First-principles data

With r2SCAN+rVV10 with HSE06 band edges, we obtain for the Eu_Zn defect in ordered ZnTe0.8S0.2 (Imm2, #44) (site 2a: 0 0 0) a unpaired electrons (charge 0) of 7.
Calculations on the Vac_Mg defect in ordered Mg0.5Zn0.5Se0.5S0.5 (P3m1, #156) (growth conditions most conducive to defect formation) with r2SCAN with HSE06 band edges yield a formation energy with Fermi level in mid gap of 1.34 eV.
Calculations on the (100) surface of marcasite-type FeSe2 (Pnnm) (ending in Se over Fe, from the bulk band edges) with r²SCAN yield an electron affinity of 4.68 eV.
Calculations on the (01-12) facet of Hf2PtAl3 intermetallic (R-3m, #166) (terminated by a half layer of Al, with Hf beneath) with r²SCAN yield a tensile surface stress averaged over directions of 2.4 N/m.
With HSE, we obtain for a disordered solid solution of Sr0.125Ca0.875V4O9 (P4/n, #85) a calculated band gap of 3.98 eV.
Calculations on the (0001) facet of AgIrSbO6 (P-31c, #163) (terminated by a half layer of Ag, with 3 O beneath) with r²SCAN yield a tensile surface stress averaged over directions of -0.8 N/m.
Calculations on the (001) facet of potassium uranium selenide (KU2Se6) (Immm, #71) (terminated by a half layer of K, with 2 Se beneath) with r2SCAN+rVV10 yield a moment within spheres of topmost atoms (U) of 1.99 μB.
Calculations on InGa3O6 (Cm) with r²SCAN yield a formation energy of -1.93 eV/atom.
With r2SCAN with HSE06 band edges, we obtain for the O_i defect in tetragonal strontium zirconate (I4/mcm, #140) (growth conditions most conducive to defect formation) (remark: further charges may be stable; The perfect crystal gains by a distortion that a defect or a carrier set off in another calculation, so it is probably unstable at 0 K, and these numbers are for the undistorted form) a formation energy with Fermi level in mid gap of 1.30 eV.
Calculations on O on P's site next to Sn on In's site in zinc-blende InP (F-43m) with r²SCAN yield a binding energy (positive if they attract) (O_P(+1) + Sn_In(+1) → O_P–Sn_In(+2)) of -0.54 eV.
With HSE, we obtain for the Sc_Hf–Nb_Hf pair in monoclinic hafnium oxide a transition level above valence band (+1/0) of 0.36 eV, a transition level below conduction band (+1/0) of 5.33 eV, a transition level above valence band (0/-1) of 4.00 eV, a transition level below conduction band (0/-1) of 1.69 eV, a transition level above valence band (-1/-2) of 4.73 eV and a transition level below conduction band (-1/-2) of 0.95 eV.
With r2SCAN with HSE06 band edges, we obtain for the Sn_Ga defect in gallium(III) sulfide (Imm2, #44) a zero phonon line (hole capture at charge 0) of 1.45 eV, a relaxation energy (hole capture at charge 0) of 0.86 eV, a mean phonon energy (hole capture at charge 0) of 28 meV, a lower bound on the Huang Rhys factor (hole capture at charge 0) of 31.2, a classical barrier to nonradiative capture (hole capture at charge 0) of 0.10 eV and an emission peak if radiative (hole capture at charge 0) of 0.59 eV.